With r²SCAN+rVV10, we obtain for Bi3AsSb4Se6Te6 (Pm) (remark: doubtful: it includes the strain energy of another functional's geometry) an energy relative to the composition-weighted average of Bi2Sb2Se3Te3 and As2Sb2Se3Te3 in their Cm forms of 10.02 meV per atom.